When C₈H₈O₂Te₂ [P1̄] is calculated with r2SCAN+D3(BJ), the calculated smallest direct gap is 0.571 eV.